{"compound": "IrRhNiAg", "space_group": "Cmm2", "method": "LDA", "density of states within about 0.2 eV of the Fermi level [states/eV per atom]": 1.653, "mean Fermi velocity [10⁵ m/s]": 2.618, "largest spin moment on one atom [μB]": 0.000}
{"compound": "SiS3", "space_group": "P21/m", "system": "at 1.5 GPa", "method": "rev-vdW-DF2", "reflectance at 589 nm [%]": 37.71, "refractive index at 589 nm": 2.608, "extinction coefficient at 589 nm": 1.931, "refractive index at 193 nm": 2.266, "extinction coefficient at 193 nm": 2.338}
{"compound": "C10H24Cu2N4O8", "space_group": "P-1", "system": "at p = 8 GPa", "method": "rVV10", "remark": "not the ground state; doubtful: two programs disagree under rVV10", "hole mass (harmonic mean over directions) [m_e]": 2.752, "largest spin moment on one atom [μB]": 0.000}
{"compound": "LaAlSiO5", "space_group": "C2/c", "method": "PBEsol", "median energy of the optical transitions [eV]": 10.36}
{"compound": "MgSbS2I", "space_group": "C2/m", "system": "on the lattice of MgSbSe2I", "method": "PBEsol", "calculated band gap [eV]": 1.20}
{"compound": "Zn2AlNS2", "space_group": "Cmc2_1", "method": "PBEsol", "volume [Å³ per atom]": 16.0}
{"compound": "RuCu5Al", "space_group": "R3m", "method": "PET-OMAD-S (machine-learned potential)", "bulk modulus [GPa]": 162}
{"compound": "TiMoReSe6", "space_group": "Cm", "method": "optB88-vdW", "density of states within about 0.2 eV of the Fermi level [states/eV per atom]": 0.240}
{"compound": "TaSi3C2Ge2", "space_group": "P-4m2", "method": "r2SCAN", "volume [Å³ per atom]": 14.6}
{"compound": "BaSrYSbO6", "space_group": "I-4", "method": "HSE06", "density [g/cm³]": 6.098, "mean distance to the nearest neighbour [Å]": 2.157, "lattice constant a [Å]": 5.869, "lattice constant c [Å]": 8.404, "mean distance from the Sb site to its 6 nearest neighbours [Å]": 1.988}
{"compound": "LiNb13O33", "space_group": "C2/m", "system": "+0.75% shear deformation between [100] and [010]", "method": "PET-OMat-S+D3(BJ) (machine-learned potential)", "shear stress [GPa]": 0.102}
{"compound": "CoNi2V2O8", "space_group": "Cmce", "method": "PBE+U", "energy of formation [eV per atom]": -1.89}
{"compound": "Ba2Mg3Sb2O2", "space_group": "I4/mmm", "system": "at the lattice parameters of Ba2Mn3Sb2O2", "method": "GW (G0W0@r2SCAN)", "calculated band gap [eV]": 1.39}
{"compound": "TaMoCN", "space_group": "P3m1", "method": "r2SCAN", "density of states within about 0.4 eV of the Fermi level [states/eV per atom]": 0.375}
{"compound": "MgSnB4", "space_group": "P6/mmm", "method": "r2SCAN+D3(BJ)", "remark": "doubtful: it includes the strain energy of another functional's geometry", "energy of formation [eV per atom]": 0.25}
{"compound": "TiNiCo2", "space_group": "P4/mmm", "method": "AM05", "density of states within about 0.2 eV of the Fermi level [states/eV per atom]": 0.924, "mean Fermi velocity [10⁵ m/s]": 2.355, "spin polarisation near the Fermi level [%]": -57.50, "largest spin moment on one atom [μB]": 0.917}